Computed values

Within optPBE-vdW, HfCd (space group P4/nmm) (remark: doubtful) is found to have an average Fermi velocity of 4.475 10⁵ m/s.

LuCoC2 (space group Amm2) (+0.75% shear strain between [001] and [010]) was studied in LDA (remark: doubtful), where its average Fermi velocity equals 2.513 10⁵ m/s.

Within r2SCAN, Ca2CuIn (space group P4/mmm) (remark: doubtful) is found to have an average Fermi velocity of 5.017 10⁵ m/s.

Within PBEsol, TiSi (space group P4/mmm) (on the lattice of TiAl) is found to have an average Fermi velocity of 4.415 10⁵ m/s.

HfCu2Zn (space group P4/mmm) was studied in r2SCAN (remark: doubtful), where its average Fermi velocity equals 4.400 10⁵ m/s.

Within optB86b-vdW, RuCuAl2 (space group R3m) (remark: doubtful) is found to have an average Fermi velocity of 4.914 10⁵ m/s.

Within PBEsol, NiAs-type ScTe (space group P63/mmc) (remark: doubtful) is found to have an average Fermi velocity of 3.121 10⁵ m/s.

InYSn2 (space group P4/mmm) was studied in r2SCAN (remark: doubtful), where its average Fermi velocity equals 8.006 10⁵ m/s.